Crystal	Symmetry	Case	Method	Result	experimental value
Bi2GeO5	#36	under biaxial strain of +2% in the (100) plane, other dimensions fixed	PBEsol	calculated smallest direct gap 2.382 eV	Bi2GeO5 (orthorhombic, Cmc21): optical gap = 3.35 eV (powder, nanostructure, from absorption edge near 370 nm, nanosheet microflowers, UV-vis diffuse reflectance)
Mg2Pd	#225	-	r2SCAN	stiffness matrix element C44 16.90 GPa; νH 0.349; vL (polycrystal) 4.631 km s⁻¹; vt (polycrystal) 2.228 km s⁻¹; Debye temperature (elastic) 272.7 K	-